First-principles data

Q: What does r2SCAN give for PtSi₂ (platinum silicide) (C2/m)?
A: The shortest Si–Si bond length is 2.33 Å and the d_NN(Pt–Si) is 2.42 Å.